DFT results

| crystal | system | method | remark | result |
|---|---|---|---|---|
| N$_{2}$H$_{4}$/Ru(0001) (methylcyclopentadienyl precoverage 1.9 nm⁻²) | 1.59 nm² surface supercell | RPBE//rev-vdW-DF2 | the same calculation in rev-vdW-DF2 missed its lab check on clean surfaces | chemisorption or physisorption energy (negative if bound) -0.34 eV |
| Ni(acac)2 adsorbed on Ni/Si-terminated NiSi(111) precovered with 5.2 Cl per nm² | 1.54 nm² cell, acac: acetylacetonate | optB88-vdW//rev-vdW-DF2 | the same calculation in rev-vdW-DF2 missed its lab check on clean surfaces; the layer rearranges into a higher form than its reference, and a lower one may exist; the search may have missed a lower arrangement of the layer | chemisorption or physisorption energy (negative if bound) -1.44 eV; ΔΔE_ads vs. clean surface (positive = weaker binding) 1.21 eV |